Computed values

Fe-Pd-Cu compound Fe₂Pd₆Cu (Fmmm, no. 69), (010) slab, 10.9 Å thin film; PET-OMat-S (machine-learned potential); surface energy σ: 1.42 J m-2